DFT results

We ran r2SCAN+rVV10 on BuOH adsorbed on bare monoclinic WO3(001) (coverage 0.92 × 10¹⁴ cm⁻², molecular state) and found that its E_def,surf is 0.28 eV, its adsorbate distortion energy is 0.06 eV, its interaction energy of the strained adsorbate and surface in the distortion/interaction analysis is -1.89 eV and its non-local dispersion part of the adsorption energy is -0.40 eV.
We ran HISS on O vacancy with 2 added F atoms near the monoclinic HfO₂(001)/amorphous SiO₂ interface (0.2 Å from interface 1 in m-HfO₂) (remark: one site in one model; the defect moves or rebonds away from this site; includes a wider rearrangement of the stack; not checked against measurements) and found that its passivation reaction energy (negative if exothermic) exchanging atoms with F2 molecules (Fermi level at mid-gap of monoclinic HfO2) is -6.13 eV and its passivation reaction energy (negative if exothermic) from 2 HF, releasing H2 (Fermi level at mid-gap of monoclinic HfO2) is -0.05 eV.
We ran optB88-vdW//rev-vdW-DF2 on the reaction AlH(N(CH3)2)* → Al(N(CH3)2)* + H* on W(110) (remark: the same calculation in rev-vdW-DF2 missed its lab check) and found that its transition-state energy relative to the adsorbed reactant is 0.12 eV.
We ran r²SCAN on an O atom (bonded to 2 In, 1 Ga and 1 Zn; to 2 In and 1 Ga without the defect; 3.73 Å from the defect) at an O vacancy holding one H (charge +1; as H on metal; the missing O was bonded to 1 In and 2 Zn; nearest metals Zn at 1.8 Å, In at 2.2 Å, Zn at 2.3 Å, In at 2.8 Å and Ga at 3.1 Å) in a-InGaZnO₄ (cooling rate 270 K/ps) (remark: not checked against measurements; a learned potential made the glass; includes a lasting rearrangement of the glass; without the cell's charged background, about 0.2 eV higher per unit of positive charge; with the core hole its sign may differ) and found that its ΔEB(O 1s, initial state) with respect to the pristine-film O average is -0.06 eV and its initial-state O 1s core-level shift (CLS) from the same atom's binding energy in the pristine structure is 0.14 eV.
When Al(CH2CHCH2)I adsorbed on Al/Co-terminated CoAl(110) is calculated with rev-vdW-DF2, the d_min(Al–Co), adsorbate Al to surface Co is 2.21 angstrom, the shortest aluminum-aluminum bond from adsorbate to surface is 2.99 angstrom, the d_min(C–Co), adsorbate C to surface Co is 2.07 angstrom, the d_min(C–Al), adsorbate C to surface Al is 2.34 angstrom, the d_min(H–Co), adsorbate H to surface Co is 1.76 angstrom and the d_min(I–Co), adsorbate I to surface Co is 2.72 angstrom.
When gaseous HfMeCl2 (name: dichloro(methyl)hafnium) is calculated with ωB97M-V without VV10//ωB97X-D3(BJ) (remark: not checked against measurements), the static electronic polarizability (αxx + αyy + αzz)/3 is 13.0 Å^3.
We ran rev-vdW-DF2//PBE0-D3(BJ) on the gas-phase reaction CF3CHO → CF3CO + H (remark: not checked against measurements) and found that its 298 K enthalpy of reaction is 378.5 kJ mol⁻¹.
We ran DD-PBE0 on HSE06 geometries on antisite N on the Si sublattice in β-Si₃N₄ (charge 0, spin 1/2, about C1 symmetry, nucleus: Si with 4 N at 1.71 to 1.83 Å, 3.0 Å from the atom with the most spin) (remark: the isotropic part lacks core polarization) and found that its isotropic ²⁹Si hyperfine parameter A_iso is -12.2 MHz and its A_dip(²⁹Si) (A∥ = A_iso + 2A_dip) is -1.56 MHz.
When [Nb(C₆H₆O₇)(OH)₃] (solvent: water) (octahedral, singlet, ligand bound by 1 alcohol O and 2 carboxyl O, protonated at carboxyl O ×2; ligand, in any protonation state: citrate) is calculated with B3LYP-D4/C-PCM with 12 explicit outer waters, the mean bond length from Nb to the ligand's alcohol O is 1.980 Å, the average Nb–O(carboxyl) bond length is 2.223 angstrom, the average niobium–hydroxide bond distance is 1.893 angstrom, the number of solute–outer water hydrogen bonds with the solute as donor is 4 and the number of H-bonds accepted from outer-shell waters is 6.
We ran optB88-vdW//PBE0-D3(BJ) on the gas-phase reaction Zr(N(CH3)2)3Cp → Zr(CH3NCH2)(N(CH3)2)Cp + HN(CH3)2 (remark: not checked against measurements) and found that its 298 K enthalpy of reaction is 208.4 kJ mol⁻¹.
We ran HSE06 on V_O + 2 F near the a-Al₂O₃/a-InGaZn₄O₇ interface (a-InGaZn₄O₇ side of interface 2, d = 0.2 Å) (remark: one site in one model; a lower structure may be missing; not checked against measurements) and found that its passivation reaction energy referenced to F₂ molecules, with the Fermi level at mid-gap of amorphous InGaZn₄O₇ (negative = exothermic) is -5.97 eV and its reaction energy of defect + 2 HF → passivated defect + H₂ (negative if exothermic), Fermi level at mid-gap of amorphous InGaZn₄O₇ is -0.16 eV.
When the reaction [C6H5S]* + Hf(NMe2)4 → NMe2* + [C6H5S]Hf(NMe2)3 (Hf(NMe2)4 = tetrakis(dimethylamido)hafnium) at a full inhibitor layer of benzenethiol (bound by PhSH + OH* → C6H5S* + H2O; 4.2 per nm²), less one molecule per cell, on amorphous HfO2 with 6.7 OH per nm² (1.19 nm² cell) is calculated with ωB97M-V//r2SCAN+rVV10 (remark: not checked against measurements; one patch of a glass that a learned potential made; the separated products may be too high), the reaction energy between isolated reactants and isolated products is -0.03 eV.
When SiCl(CH₃)₃* → Si(CH₃)₃* + Cl* on Ir(111) is calculated with r2SCAN+rVV10//rev-vdW-DF2 (remark: the same calculation in rev-vdW-DF2 missed its lab check), the transition-state energy relative to the adsorbed reactant is 0.85 eV and the transition-state energy referenced to the vapour-phase reactant is 0.03 eV.
We ran r²SCAN on wurtzite GaN with La on 33.3% of the cation sites ((0001) film at +2% biaxial strain, one quasi-random Ga32La16N48 cell) (remark: not checked against measurements) and found that its longitudinal acoustic velocity along c (open circuit) is 5.58 km/s.
When a shorted capacitor of polar (Pca21) Hf0.5Zr0.5O2 (001) between O-ended RuO2(100) electrodes (8 cation planes thick, ordered alloy, rutile RuO2 strained to fit the film, abrupt single-domain model, polarization counted from cubic fluorite, polarized from bottom to top, with one O moved from the film's outermost layer into the electrode at the bottom interface, one per 79 Å², neutral cell) is calculated with spin-polarized r2SCAN+rVV10 on geometries relaxed without spin (remark: not checked against measurements; includes a change in the film far from the defect; an unfinished lab check has two electrodes in the wrong order; the film became distorted at an interface), the O transfer energy from the film into the electrode is 4.11 eV.
When the gas-phase reaction ZnCl(OtBu) → ZnCl(OH) + Me2C=CH2 is calculated with transition-state theory on ωB97M-V//PBE0-D3(BJ) (remark: not checked against measurements), the common logarithm of the unimolecular rate coefficient in the high-pressure limit (s⁻¹), 200 °C is -13.4, the common logarithm of the unimolecular rate coefficient in the high-pressure limit (s⁻¹), 300 °C is -8.6 and the common logarithm of the unimolecular rate coefficient in the high-pressure limit (s⁻¹), 400 °C is -5.3.